r²SCAN predicts that the recoil ejection of CuCl from the surface of initially bare Cu(111), then modified (added Cl: 9.1 per nm²) (kick along the outward normal to the group CuCl as a whole with ligands that it shared with its neighbours, which has 9 Cu-Cu, 2 Cu-Cl and 2 Cl-Cu bonds to the surface and whose Cu lies 1.60 Å below the highest atom, 0.66 nm² cell at 0 K) has a mean length of its Cu-Cu bonds to the surface (before the kick) of 2.60 Å, a mean length of its Cu-Cl bonds to the surface (before the kick) of 2.50 Å, a mean length of its Cl-Cu bonds to the surface (before the kick) of 2.32 Å, a Cu-Cl bond length within the group (before the kick) of 2.49 Å, a total Bader charge of the group (before the kick) of -0.12 e and a Bader charge of the kicked Cu (before the kick) of 0.36 e.